Calculated properties

Task: estimate the r2SCAN+rVV10 result for an antiparallel bilayer of H-WTe2 on H-MoTe2 with its upper layer shifted 7/12 of the cell's long diagonal from AbA AcA stacking (sites lettered from the bottom, anions in capitals, strained to a common lattice, AbA BaB is at 1/3) (remark: not checked against measurements).
Answer: total energy referenced to the AbA BaB-stacked structure 40.80 meV per unit cell, perpendicular distance between facing atomic planes of neighbouring layers 3.759 angstrom and ΔV (top vacuum − bottom vacuum) 33.0 mV

Q: What does r2SCAN+rVV10 give for Pca2_1 ZrO2:Si (6.25% of cation sites) with the dopants placed in successive adjacent cation planes perpendicular to the polar phase's c axis (stress-free, Zr30Si2O64 cell)?
A: The V/N_cation is 33.82 Å³ and the average polar distortion amplitude per anion, measured from the fluorite positions is 0.253 angstrom.